r²SCAN run on Sb2AsS2 (No. 12) finished: electronic contribution to the dielectric constant from r2SCAN = 14.57
r²SCAN run on ordered Mg0.75Zn0.25O (No. 221) finished: electronic contribution to the dielectric constant from r2SCAN = 3.43
r²SCAN run on Cu2CdSiSe2S2 (C2) finished: electronic contribution to the dielectric constant from r2SCAN = 7.55
r²SCAN run on thallium vanadium sulfide (Tl3VS4) (No. 217) finished: electronic contribution to the dielectric constant from r2SCAN = 7.09
r²SCAN run on YAlCO (P63mc) finished: electronic contribution to the dielectric constant from r2SCAN = 6.73
r²SCAN run on ordered Ba0.5Ca0.5Ga2O4 (No. 162) finished: electronic contribution to the dielectric constant from r2SCAN = 3.37
r²SCAN run on AgCd2AlTe4 (I-4) finished: electronic contribution to the dielectric constant from r2SCAN = 7.60
r²SCAN run on Ga4GeO7 (Pmn21) finished: electronic contribution to the dielectric constant from r2SCAN = 3.37
r²SCAN run on ordered BeTe0.75Se0.25 (No. 115) finished: electronic contribution to the dielectric constant from r2SCAN = 6.62
r²SCAN run on orthorhombic lanthanum dititanate (No. 36) finished: electronic contribution to the dielectric constant from r2SCAN = 5.16
r²SCAN run on ilmenite cadmium titanate (No. 148) finished: electronic contribution to the dielectric constant from r2SCAN = 5.18
r²SCAN run on ordered Ga0.75Al0.25P (No. 121) finished: electronic contribution to the dielectric constant from r2SCAN = 8.79
r²SCAN run on smirnite (Bi2O2(TeO3)) finished: electronic contribution to the dielectric constant from r2SCAN = 5.10
r²SCAN run on Ca2Ge3O8 (C2/m) finished: electronic contribution to the dielectric constant from r2SCAN = 3.41
r²SCAN run on Sc2SeO6 (P212121) finished: electronic contribution to the dielectric constant from r2SCAN = 4.45
r²SCAN run on MgScAlO4 (No. 11) finished: electronic contribution to the dielectric constant from r2SCAN = 3.39
r²SCAN run on NaLiZn3O4 (Cm) finished: electronic contribution to the dielectric constant from r2SCAN = 3.72
r²SCAN run on antiperovskite Li3OBr (Pm-3m) finished: electronic contribution to the dielectric constant from r2SCAN = 3.35
r²SCAN run on KCuZrS3 (No. 63) finished: electronic contribution to the dielectric constant from r2SCAN = 7.10
r²SCAN run on LaCuOTe (P4/nmm) finished: electronic contribution to the dielectric constant from r2SCAN = 8.01
r²SCAN run on Mg2GaSbN4 (No. 7) finished: electronic contribution to the dielectric constant from r2SCAN = 5.07
r²SCAN run on Ag3AsSe4 (No. 31) finished: electronic contribution to the dielectric constant from r2SCAN = 10.36
r²SCAN run on K2NiF4-type dicalcium silicate (No. 139) finished: electronic contribution to the dielectric constant from r2SCAN = 3.50
r²SCAN run on ordered Hg0.5Zn0.5Te0.5Se0.5 (No. 160) finished: electronic contribution to the dielectric constant from r2SCAN = 11.18
r²SCAN run on Hf2(CN2)N2 (No. 164) finished: electronic contribution to the dielectric constant from r2SCAN = 5.97
r²SCAN run on GeNb2O6 (No. 9) finished: electronic contribution to the dielectric constant from r2SCAN = 5.90
r²SCAN run on TlIn2GaTe4 (No. 23) finished: electronic contribution to the dielectric constant from r2SCAN = 11.89
r²SCAN run on strontium metaniobate (SrNb2O6) (No. 15) finished: electronic contribution to the dielectric constant from r2SCAN = 4.61
r²SCAN run on ordered Cd0.5Zn0.5Te (No. 122) finished: electronic contribution to the dielectric constant from r2SCAN = 7.74
r²SCAN run on BaSm2O4 (No. 62) finished: electronic contribution to the dielectric constant from r2SCAN = 4.15
r²SCAN run on Cs2Zn3S4 (No. 72) finished: electronic contribution to the dielectric constant from r2SCAN = 4.34
r²SCAN run on Ag2ZnIn2S5 (No. 8) finished: electronic contribution to the dielectric constant from r2SCAN = 6.49